Computed values

HfO2/Ge(001) interface, O atom (bonded to 2 Hf at 1.95 to 2.01 Å with an angle of 166°; 3.6 Å from the defect's centre; 2.5 Å into the amorphous HfO2 from the interface) at a Ge dangling bond (backed by two Ge and one O) with added Cl (charge 0; 0.1 Å into the amorphous HfO2 from the interface) in a stack; HSE06 ΔSCF (remark: atoms' shifts narrowly missed their lab check; one small model of the interface); O 1s core-electron binding energy shift (ΔCEBE), zeroed at the interior average of the amorphous HfO2 film without the defect -1.16 eV
bixbyite-In2O3(001)/a-Al2O3 heterostructure, O atom (bonded to 1 H at 0.97 Å and 2 Al at 1.83 to 1.90 Å; bonded to the added H; 1.7 Å into the amorphous Al2O3 from the interface) at W on In's site with added H (charge +4; at the interface) in a stack; HSE06 ΔSCF (remark: atoms' shifts narrowly missed their lab check; one small model of the interface; includes a wider rearrangement of the stack; includes this model's interface dipole); core-level O 1s binding-energy shift (relative to the mean line inside the bixbyite In2O3 without the defect) 3.89 eV